Calculated properties

crystal, space group, method, result
Mg3NiO4, Pm-3m, r2SCANh, magnetic moment 0.0 μB per atom
Zn3Rh4As, "P4/mmm, tetragonal", GGA-PBEsol, density 10.69 g/cm³; energy above competing phases 22 meV/atom; states at Fermi level 0.28 per eV per atom